Simulation summary

Calculations on Sb-site Mg in a sheet of GeBiSbSe$_{4}$ (substitution level 1/4) with GGA-PBEsol yield a substitution energy of -2.00 eV.

Calculations on Ge-site Sn in Hf$_{3}$Ge$_{2}$ (No. 127) (substitution level 1/12) with PET-OMat-S (machine-learned potential) yield a substitution energy of 1.22 eV.

Calculations on Y substituting for Hf (site 2 of 2) in Hf3ZrO8 (Pmm2) (1 in 6) with SevenNet-0 (machine-learned potential) yield a substitution energy of 2.07 eV.

With SevenNet-0 (machine-learned potential), we obtain for Ca substituting for Sr in Sr2TiSnO6 (I4/m) (1 in 8) a substitution energy of 0.21 eV.

With GGA-PBE, we obtain for Ba-site La in BaSnS$_{2}$ (No. 14) (substitution level 1/8) a substitution energy of 0.59 eV.

With PET-MAD-S 1.6 (machine-learned potential), we obtain for Sn-site Sb (site 1 of 2) in Li$_{3}$Ag$_{3}$Sn$_{2}$ (No. 25) (substitution level 1/8) a substitution energy of -0.39 eV.

With PET-OMAD-S (machine-learned potential), we obtain for Cl substituting for Se (site 3 of 4) in NbMo3Se8 (Pmm2) (1 in 16) (remark: doubtful: it includes the strain energy of another functional's geometry) a substitution energy of 0.35 eV.

Calculations on Ge-site Sb (site 1 of 2) in HfZrGe$_{2}$O$_{8}$ (No. 119) (substitution level 1/6) with GGA-PBE (remark: doubtful: it includes the strain energy of another functional's geometry) yield a substitution energy of 3.72 eV.

Calculations on Si substituting for Ga (site 1 of 3) in Ga5Al2Sb7 (Imm2) (1 in 10) with GGA-PBEsol (remark: doubtful) yield a substitution energy of 1.19 eV.

Calculations on P-site S (site 3 of 4) in TaNb$_{2}$AsP$_{2}$ (No. 8) (substitution level 1/12) with GGA-PBE yield a substitution energy of -0.03 eV.

Calculations on Te-site N (next to 3 Mg and 1 Zn) in ordered Mg$_{0.5}$Zn$_{0.5}$Te (No. 156) (substitution level 1/18) with GGA-PBEsol yield a substitution energy of 1.32 eV.

Calculations on O-site F (5-fold site) in Ti$_{4}$O$_{5}$ (No. 87) (substitution level 1/20) with SevenNet-0 (machine-learned potential) yield a substitution energy of 1.01 eV.

Calculations on O-site N in lead(II) metasilicate (No. 221) (substitution level 1/24) with PBE+D3(BJ) (remark: doubtful: it includes the strain energy of another functional's geometry) yield a substitution energy of 4.15 eV.

Calculations on Sn substituting for Ga in Ag2InGaTe4 (I-4) (1 in 5) with GGA-PBE (remark: doubtful: it includes the strain energy of another functional's geometry) yield a substitution energy of 0.79 eV.

Calculations on P-site C (site 2 of 2) in ordered AlP$_{0.75}$As$_{0.25}$ (No. 115) (biaxial ε$_{∥}$ = +1.5% on (001), doping level 1/12) with MACE-MPA-0 (machine-learned potential) yield a substitution energy of 2.04 eV.

Calculations on Cl-site O in Na$_{2}$HCl (No. 12) (+0.5% biaxial strain in the (10$\bar{1}$0) plane (cubic {211}), 1 in 9 substituted) with MACE-MPA-0 (machine-learned potential) yield a substitution energy of 0.09 eV.

With GGA-PBE, we obtain for Al-site Sn in ordered AlSb$_{0.5}$As$_{0.5}$ (No. 115) (substitution level 1/16) a substitution energy of 1.23 eV.

Calculations on P-site Te in YAlPAs (No. 25) (substitution level 1/8) with r2SCAN+SOC (remark: doubtful: it includes the strain energy of another functional's geometry) yield a substitution energy of 0.37 eV.

With MACE-MPA-0 (machine-learned potential), we obtain for N-site O in InGaNAs (No. 160) (substitution level 1/7) a substitution energy of -2.76 eV.

With DFT-LDA, we obtain for As substituting for S (site 2 of 3) in ZrTiS3Se (P3m1) (1 in 12) a substitution energy of 2.41 eV.

Calculations on Bi substituting for Sn in CdSnS3 (R32) (1 in 6) with GGA-PBE (remark: doubtful: it includes the strain energy of another functional's geometry) yield a substitution energy of 0.86 eV.

With RPBE, we obtain for Ge-site Ga in ordered Ge$_{1.5}$Si$_{1.5}$N$_{4}$ (No. 174) (substitution level 1/6) (remark: doubtful: it includes the strain energy of another functional's geometry) a substitution energy of 0.99 eV.

Calculations on In-site Zn in indium monoantimonide (No. 156) (substitution level 1/18) with GGA-PBEsol (remark: doubtful) yield a substitution energy of 0.34 eV.

Calculations on S-site P (next to 5 Pb and 1 Sn) in Pb$_{5}$SnS$_{3}$Se$_{3}$ (No. 1) (substitution level 1/6) with GGA-PBE (remark: doubtful: it includes the strain energy of another functional's geometry) yield a substitution energy of 1.65 eV.